DFT results

DFT-r2SCAN predicts that interstitial B at the coincidence interface of Si-terminated NiSi2(111) with N-terminated TiN(111) (most stable interstitial site, one solute atom per 0.88 nm², matched at 7:12 surface cells, rotated by 10.9°, TiN strained by -2.8% and -2.8%) (remark: not checked against measurements; an idealized interface, with no sites tried inside the TiN) has a segregation energy, E_seg, with the solute at an interstitial site in bulk NiSi₂ as reference (negative for attraction) of -3.76 eV.

DFT-r2SCAN gives interstitial O at the Σ11 (113)[11̄0] STGB in CaF2-type NiSi₂ (most stable interstitial site that displaces no host atom, one solute atom per 0.72 nm²) (remark: not checked against measurements; it's nearly two separate defects in one place) a segregation energy, E_seg, with the solute at an interstitial site in bulk NiSi₂ as reference (negative for attraction) of -1.76 eV.